r²SCAN with dielectric-dependent hybrid r²SCAN band edges predicts that SiO2 on Si(110), graded model (remark: a learned potential made the glass; doubtful; this method missed its lab check) has a barrier from the valence band of Si to the conduction band of SiO<sub>2</sub> of 4.18 eV.

r²SCAN+rVV10 with HSE06 band edges predicts that a TaN(10-10) [P-6m2]/InN(11-20) stack (remark: this method failed a lab check: a barrier's change between two metals on one substrate) has an n-type Schottky barrier of -0.89 eV and a p-type Schottky barrier of 1.57 eV.